Calculated properties

Calculations on TiO₂(B) (biaxially strained by +1.6% in the (001) plane) with PBEsol yield an energy relative to the unstrained cell of 6.507 meV/atom and a mean in-plane stress, positive in tension of 5.480 GPa.